Computed values

| Formula | Symmetry | System | Theory | Remark | Surface energy σ [J/m2] |
|---|---|---|---|---|---|
| NbRhAs₂(100) slab | Pnma, no. 62 | slab thickness = 8.5 Å | mBEEF | doubtful: it includes the strain energy of another functional's geometry | 1.6 |